Crystal; Symmetry; System; Theory; Result
(100)-oriented BCPdY surface; P4/nmm; 7.4-Å-thick slab; BEEF-vdW; E_vac − EF 3.70 eV
ZrSnSiGeO8; I-4m2; -; BLYP; electron effective mass m* 0.38 m_e
Mg3Y3Zn2Al; P-62m; (10-10) surface, 6.6 Å film; r2SCAN; surface energy γ 1.31 J m⁻²
Ba3MnO9Sb2; P-3m1; -; PBEsol+DMFT; "largest persistent d-electron local moment in the paramagnet 4.760 Bohr magnetons; highest instantaneous on-site magnetic moment of the d electrons 4.786 Bohr magnetons"